First-principles data

Within DFT-r2SCAN, W(Si) Σ3 (111)/[1-10] symmetric tilt grain boundary, bcc W host with Si at the boundary (solute replacing W at 2.9 Å from the GB plane, coverage of 1 atom per 0.70 nm²) (remark: this method missed its lab check) is found to have a solute segregation energy, referenced to a substitutional site in bulk W (negative values favour segregation) of -0.01 eV.